LDA gives CrNa$_3$H$_6$ (space group C2/m) ((001) plane strained biaxially by -1.5%, remaining dimensions unchanged) a highest spin moment of any atom of 2.861 μ_B.
r²SCAN gives VPbO$_3$ (space group P2$_1$/m) (↑↓↑↓ spin stacking of (010) planes) a mass per unit volume of 6.843 g cm⁻³ and an avg. NN distance r$_{NN}$ of 1.881 Å.